r2SCAN meta-GGA predicts that a LaBiTe(100) slab (Pnma, No. 62) (8.0 Å thick film) has an E$_{surf}$ of 1.01 J/m². r2SCAN+rVV10 predicts that a PbVAsO$_{6}$(11$\bar{2}$0) slab (P312, No. 149) (5.0 Å thick film) has an E$_{surf}$ of 0.43 J/m². DFT (PBEsol) predicts that a Ca$_{2}$YAg(110) slab (P4mm, No. 99) (10.3 Å thick film) has an E$_{surf}$ of 0.69 J/m². SOGGA gives a ScCr$_{2}$Ga$_{4}$(101) slab (I4/mmm, No. 139) (3.9 Å thick film) (remark: doubtful: it includes the strain energy of another functional's geometry) an E$_{surf}$ of 1.59 J/m². PET-MAD-S 1.6 (machine-learned potential) predicts that a W$_{5}$As$_{4}$(110) slab (I4/m, No. 87) (6.8 Å thick film) has an E$_{surf}$ of 1.26 J/m². DFT (PBEsol) gives a La$_{2}$AgF$_{8}$(010) slab (C2/m, No. 12) (16.9 Å thick film) an E$_{surf}$ of 0.38 J/m². DFT (PBEsol) predicts that a Nb$_{6}$MoCr(100) slab (I4/mmm, No. 139) (11.3 Å thick film) has an E$_{surf}$ of 2.53 J/m². HSEsol gives a Sr$_{2}$CaMg$_{3}$(110) slab (P4/mmm, No. 123) (5.7 Å thick film) (remark: doubtful: it includes the strain energy of another functional's geometry) an E$_{surf}$ of 0.53 J/m². HSE06 hybrid DFT predicts that a HfTiMoPd(110) slab (P4mm, No. 99) (6.8 Å thick film) (remark: doubtful: it includes the strain energy of another functional's geometry) has an E$_{surf}$ of 2.20 J/m². DFT (PBEsol) predicts that a Co$_{2}$Pt(100) slab (C2/m, No. 12) (3.9 Å thick film) has an E$_{surf}$ of 2.58 J/m². HSE06 hybrid DFT predicts that the (100) surface of MgIrZn2 (I4/mmm) (3.8 Å film) (remark: doubtful: it includes the strain energy of another functional's geometry) has an E$_{surf}$ of 1.11 J/m². DFT (PBEsol) gives the (100) surface of RhPt2Zn (I4/mmm) (3.8 Å film) an E$_{surf}$ of 2.10 J/m².